First-principles data

[hybrid DFT (HSE06)] Ag2Cd3HgAl2S8 (space group Pm): mean bond length at the Cd site for 4-fold coordination = 2.528 angstrom, mean bond length at the Hg site for 4-fold coordination = 2.632 angstrom
[hybrid DFT (HSE06)] monoclinic Zn₃Cd₅S₈ (space group Pm): mean bond length at the Cd site for 4-fold coordination = 2.537 angstrom, mean bond length at the Zn site for 4-fold coordination = 2.377 angstrom
[DFT (r2SCAN)] ZnCdHg6S4Te2Se2 (space group Cm): mean bond length at the Cd site for 4-fold coordination = 2.651 angstrom, mean bond length at the Zn site for 4-fold coordination = 2.489 angstrom
[DFT (r2SCAN)] monoclinic Mg₄CdBeS₃Te₃ (space group Cm): mean bond length at the Cd site for 4-fold coordination = 2.627 angstrom, mean bond length at the Mg site for 4-fold coordination = 2.643 angstrom
[DFT (r2SCAN)] orthorhombic Y₃Pd₃ZnCd₂ (space group Amm2): mean bond length at the Cd site for 4-fold coordination = 2.834 angstrom
[DFT-PBEsol] monoclinic MgCd₂ZnTe₄ (space group Cm): mean bond length at the Cd site for 4-fold coordination = 2.804 angstrom, mean bond length at the Mg site for 4-fold coordination = 2.773 angstrom
[DFT-PBEsol] monoclinic Zn₃CdSSe₂Te (space group Pm): mean bond length at the Cd site for 4-fold coordination = 2.602 angstrom, mean bond length at the Zn site for 4-fold coordination = 2.480 angstrom
[DFT (r2SCAN)] orthorhombic MgZnCdSe₂Te (space group Cmc2₁): mean bond length at the Cd site for 4-fold coordination = 2.708 angstrom
[DFT (r2SCAN)] triclinic ZnCdN₁₂ (space group P1): mean bond length at the Cd site for 4-fold coordination = 2.266 angstrom
[DFT-PBEsol] monoclinic NaZnCdInS₄ (space group Cm): mean bond length at the Cd site for 4-fold coordination = 2.544 angstrom, mean bond length at the Zn site for 4-fold coordination = 2.374 angstrom
[hybrid DFT (HSE06)] monoclinic Mg₂Cd₂HgSeTe₄ (space group Cm): mean bond length at the Cd site for 4-fold coordination = 2.814 angstrom, mean bond length at the Mg site for 4-fold coordination = 2.767 angstrom
[DFT (r2SCAN)] triclinic Zn₃Cd₃B₂P₂O₁₄ (space group P1): mean bond length at the Cd site for 4-fold coordination = 2.253 angstrom
[DFT (r2SCAN)] monoclinic MgCdHg₄Zn₂Te₈ (space group Cm): mean bond length at the Cd site for 4-fold coordination = 2.827 angstrom, mean bond length at the Mg site for 4-fold coordination = 2.784 angstrom
[DFT (r2SCAN)] orthorhombic Mg₂Zn₂CdO₅ (space group Imm2): mean bond length at the Cd site for 4-fold coordination = 2.196 angstrom
[hybrid DFT (HSE06)] triclinic Ag₄ZnCdSi₂S₄Se₄ (space group P1): mean bond length at the Cd site for 4-fold coordination = 2.605 angstrom
[hybrid DFT (HSE06)] monoclinic Zn₂CdHg₄STe₆ (space group Cm): mean bond length at the Cd site for 4-fold coordination = 2.816 angstrom, mean bond length at the Zn site for 4-fold coordination = 2.633 angstrom